Calculated properties

InSb (110) surface, otherwise clean, reaction AsH3(g) + Cl* → AsH2* + HCl(g) (exchange with a surface group; the molecule's H atom bonds to the surface group's Cl atom, and the rest of the molecule stays on the surface) at a surface In atom, a neighbouring Sb bears H, 1.80 nm² cell / HSE06-D3(BJ)//r2SCAN+rVV10 (remark: not checked against measurements) / adsorption energy of the reactant before it reacts (negative values mean binding): -0.85 eV / reaction energy from separated reactants to separated products: 0.39 eV / reaction energy ΔE, separated reactants → adsorbed products (before desorption): 0.14 eV / energy needed to release the adsorbed product into the gas phase: 0.24 eV
(0001) face of hexagonal-phase La₂O₃ after hydroxylation, with OH at an areal density of 10.0 nm⁻², surface O atom (bonded to 3 La, and to Zr of the adsorbate; 0.3 Å below the adsorbate-free surface's top heavy atom) beside the adsorbed product of the step O-Zr(NEtMe)3* + H2O → O-Zr(NEtMe)2(OH)* + HNEtMe (earlier: Zr(NEtMe)4 binds at O-H and loses NEtMe as HNEtMe), coverage 0.83 per nm² / r2SCAN on r2SCAN+rVV10 geometries (remark: one of several forms of this termination; the surface is metastable, as it has a lower form; the product may have lower forms) / net Bader charge of the oxygen atom in the ground state: -1.28 e
gaseous SnH2(AsH3), name: (arsine)dihydridotin / binary-encounter-Bethe (BEB) theory on G0W0 levels//ωB97X-D3(BJ) (remark: this method missed its lab check) / peak total electron-impact ionisation cross-section: 11.6 Å²
In-Ga-Zn oxide (amorphous, 4:1:1 metal atomic ratio), Ga atom (bonded to 4 O at 1.82 to 1.88 Å), defect-free, quenched sample 7 / r2SCAN with semicore states (remark: such values missed their lab check; a learned potential made the glass) / C_Q(⁷¹Ga): 12.2 MHz
Pca2₁ ZrO₂:N (3.12% anion-site substitution, 1.56% of O sites vacant for charge compensation), (001) film at -2% biaxial strain, Zr32O61N2 cell, uniform polarization reversal through the tetragonal structure / DFT (r2SCAN) (remark: not checked against measurements) / ferroelectric switching energy barrier: 34.5 meV per formula unit / energy of the switched state relative to the initial state, with the dopant sites unchanged: 13.7 meV per formula unit / switched charge density along c divided by two (Ps): 54.0 μC/cm²
low-density a-InGaZnO₄ model with ρ = 5.53 g·cm⁻³, O atom (neighbours Ga at 1.82 Å (which has 4 O), Zn at 1.89 Å (4 O), Zn at 1.90 Å (5 O)), defect-free, quenched sample 6, 1 eV broadening, energy scale calibrated to ZnO's measured peak / r2SCAN with a full core hole (remark: such values missed their lab check; a learned potential made the glass) / rising-edge energy at 0.25 Mb in the O K-edge absorption spectrum: 532.49 eV / centroid energy of the O K-edge absorption spectrum between 528 and 548 eV: 538.78 eV / position of the 1st of 3 absorption peaks at the O K edge: 535.1 eV / photon energy of O K-edge absorption peak 2 of 3: 537.4 eV / photon energy at the 3rd of 3 O K-edge absorption maxima: 543.5 eV
cubic Y₂O₃ (Ia-3, No. 206), hydrogen–germanium complex (Hᵢ–Ge_Y), charge +2, on the Y site with 6 O at 2.25 to 2.33 Å / DFT (r2SCAN) / net Bader charge of one yttrium atom located 4.6 Å from the centre of the defect: 2.22 e / net Bader charge of one yttrium atom located 4.7 Å from the centre of the defect: 2.21 e / net Bader charge of one yttrium atom located 4.8 Å from the centre of the defect: 2.20 e
Si-I, substitutional chlorine impurity (Cl_Si), charge 0, spin 1/2, about C1 symmetry, nucleus: Si with 3 Si at 2.31 to 2.32 Å, with the most spin / DD-PBE0 on HSE06 geometries (remark: may be spin-contaminated) / Voronoi atomic spin population ρ: 0.410 electrons
bare Ru(0001) surface, band of the skeletal bend at C bonded to O and W (mixed with the skeletal bend at W bonded to five C and four Ru; the higher in wavenumber of 2 such; 5 modes per cell) at the reacting site before the step W(CO)5* → W(CO)4* + CO* (earlier: W(CO)6 dissociates at its bond to CO), 1.0 nm² cell / r2SCAN+rVV10 (remark: such values missed their lab check in r2SCAN+rVV10) / intensity-weighted average harmonic wavenumber: 513 1/cm
the reaction MoOCl4* → MoCl4* + O* on Si-terminated Mo3Si(110) precovered with 14.8 H per nm², 1.35 nm² cell / harmonic transition-state theory on RPBE//rev-vdW-DF2 (remark: the layer rearranges into a higher form than its reference, and a lower one may exist; it may split as it lands; the saddle has no imaginary mode on a rigid slab; the saddle is mainly another motion than the bond's breaking; may be too fast, as any rise to the separated fragments isn't counted) / log10 of the forward rate constant in s⁻¹ at 200 °C: 2.8 / log10 of the forward rate constant in s⁻¹ at 300 °C: 4.5 / log10 of the forward rate constant in s⁻¹ at 400 °C: 5.6
polar Pca2₁ phase of HfO₂ with 6.25 cat.% Gd and compensating vacancies on 1.56% of O sites, (001) film at -1% biaxial strain, one quasi-random Hf30Gd2O63 cell, uniform polarization reversal with oxygen crossing the cation planes, through Pbcm / DFT (PBEsol) (remark: not checked against measurements) / ferroelectric switching energy barrier: 158.4 meV per formula unit / energy of the switched state relative to the initial state, with the dopant sites unchanged: 3.1 meV per formula unit / switched charge density along c divided by two (Ps): 66.6 μC/cm²
ZrO₂ glass, reaction Zr-O + HBr → Zr-Br + H-O of one molecule with one Zr-O bond, at one 2.18 Å bond picked as typical, with the attacked Zr bonded to 7 O, and the leaving O to 3 Zr at angles of 102° and 103° to the bond / PBE0-D3(BJ) on r2SCAN+rVV10 geometries (remark: the same calculation in r2SCAN+rVV10 missed its lab check on reaction energies; a learned potential made the glass; other bonds change too; the search is unsure in glasses with a metal; the attacked bond doesn't fully break) / ΔEr with respect to the isolated gas molecule and the empty glass host (exothermic if < 0): 1.43 eV
α-quartz SiO₂ (P3₂21, No. 154), tin–sulfur complex (Sn_Si–S_O), net spin 1 μB at charge +1 and 0 μB at charge 0 / DD-r2SCAN (remark: such barriers missed their lab check, and real ones can be far lower) / classical hole capture barrier at charge 0 from the configuration coordinate diagram: 0.94 eV / Marcus barrier for valence-band hole capture by the 0 charge state: 0.59 eV
the reaction Pt(CH3)2(cod)* → Pt(CH2)(CH3)(cod)* + H* on Pt(111), cod: 1,5-cyclooctadiene / RPBE//rev-vdW-DF2 (remark: it probably has a faster way to split) / ETS − E(gas-phase reactant): 1.25 eV
cleavage of the In–N bond by aqueous F⁻ in the InF₂(H₂O)-NHIn(OH)₂(H₂O) cluster model of InN, 3 further explicit waters, etchant at 1 mol/L, a path on which the metal first binds the new group / r2SCAN-D4/SMD//B3LYP-D4 (remark: this method missed its lab check; the change with temperature is unreliable; the metal has fewer neighbors than in many solids, so may react far more easily than its film; the metal may hold too few waters; ωB97M-V's barriers on metals are below measured ones; forms with a further bridge, which can be much lower, were left out) / log10 of the pseudo-first-order Eyring rate constant per bond in s⁻¹ at 80 °C and 1 mol/L etchant: 1.8
C-substituted O site in an a-ZrO₂ stack with TiN(001) electrodes on both sides and 5.2 more O per square nanometre, 1.0 Å from the electrode's outer plane at interface 1, at a site bonded to 1 Ti + 2 Zr, 8.6×10¹³ per cm² / DFT (PBEsol) (remark: one site in one model; the defect moves or rebonds away from this site; includes another atom's leaving its site; includes a wider rearrangement of the stack; not checked against measurements) / formation energy for an electron chemical potential equal to the electrode Fermi level, using graphite and gas-phase O₂ molecules as references: 5.92 eV